Calculations on cubic In3TlCl4 (Pm-3m) with GGA-PBE yield a total magnetic moment per atom of 0.00 μB per atom. With r²SCAN, we obtain for rhombohedral Ag2Lu2CaS5 (R3m) a total magnetic moment per atom of 0.00 μB per atom. With GGA-PBE, we obtain for baddeleyite-type TiO2 (P21/c) a total magnetic moment per atom of 0.00 μB per atom. Calculations on Li2CuF4 (P2/c) with r²SCAN yield a total magnetic moment per atom of 0.00 μB per atom.